Calculated properties

We ran PBE on ordered Mg₀.₅Zn₀.₅O [P4/mmm] and found that its volume is 10 Å³ per atom.